1. Rh6Zr2H in Fm-3m: DFT-r2SCAN magnetic moment per atom 0.00 μB/atom